DFT results

With DFT (PBE), we obtain for Ba2 Bi2 O5 in P21/c, #14 (biaxially strained by +1.2% in the (001) plane) a theoretical band gap of 2.09 eV.
Calculations on a sheet of ZnAl2S4 with DFT (PBEsol) yield a theoretical band gap of 1.46 eV.